First-principles data

1. Ca3Mg2Au3 (P-31m), neutral Ca vacancy, 48-atom cell, from the pure elements: DFT (LDA) (remark: doubtful: it includes the strain energy of another functional's geometry) defect formation enthalpy ΔH_f 2.98 eV
2. NbMo5W (Pm): optB88-vdW (remark: doubtful: it includes the strain energy of another functional's geometry) energy of mixing ΔE_mix (reference states: NbMo6 and NbW6, both in space group R-3m) 1.390 meV/atom
3. La2HfO5 (C2/c), Cl on the O site (ClO) (site 1 of 3), dopant: Cl, 10%: DFT-r2SCAN net μ_spin per cell 1 μB, max. atomic spin moment m_s 0.077 μB
4. CsCdAs (P4/nmm): DFT (LDA) (remark: doubtful: it includes the strain energy of another functional's geometry) formation energy -0.51 eV atom⁻¹
5. Co2PtCu4Al3 (P3m1), Ni substituting for Cu (site 4 of 4), 1 in 12: DFT-PBEsol substitutional energy -0.19 eV
6. Nb4Ru (P-1), neutral Nb monovacancy (VNb) (next to 12 Nb and 2 Ru), cell size N_atoms = 35: optB88-vdW N(E) within ~0.4 eV of E_F 0.883 states/eV per atom
7. silver bismuth telluride (AgBiTe2) (R-3m), I on the Te site (ITe), 1 out of 14: SevenNet-0 (machine-learned potential) substitutional energy -0.29 eV
8. Sn2Ge2SSe7 (P3m1), neutral Se monovacancy (VSe) (site 6 of 7), cell size N_atoms = 36: HSE03 theoretical max. energy gap near E_F 0.296 eV, theoretical energy separation between the highest filled and lowest empty states 0.296 eV
9. GaAl3As2P2 (Pm): PET-OMAD-S+D3(BJ) (machine-learned potential) G_Hill 39.14 GPa, Hill-averaged Young's modulus 100.7 GPa, Voigt-Reuss-Hill Poisson ratio ν_VRH 0.287, hardness (Vickers, empirical estimate) 5.910 GPa, speed of sound (longitudinal, polycrystalline) 6.038 km/s, speed of sound (shear waves, polycrystal) 3.303 km/s
10. Mg3Ga (Pm-3m): DFT-HSE06 theoretical E_gap 0.00 eV
11. CoPt2 (P-62m): DFT (LDA) N(E) within ~0.2 eV of E_F 1.077 states/eV per atom, spin polarisation of the electronic states near the Fermi level -55.83 %, max. atomic spin moment m_s 1.953 μB
12. Hf3ZrMn2GaSb2 (Amm2): DFT-PBEsol (remark: not the ground state) formation energy -0.17 eV atom⁻¹
13. Sc3Zr2Co2 (C2/m): DFT (LDA) (remark: doubtful: it includes the strain energy of another functional's geometry) formation energy -0.22 eV atom⁻¹
14. Ni6SnTe2 (I4mm), (100) surface, 5.6 Å film: DFT-PBEsol work function φ 4.59 eV
15. AuGeAs2 (I-42d), neutral Ge monovacancy (VGe), cell size N_atoms = 32: DFT-PBEsol N(E) within ~0.4 eV of E_F 0.478 states/eV per atom
16. In3AlAs4 (P3m1), neutral As on the Al site (AsAl), cell size N_atoms = 32: DFT-r2SCAN mean radial shift ⟨Δr⟩ of the defect's first neighbours (negative if inward) 0.103 angstrom, largest displacement of a host atom 0.149 angstrom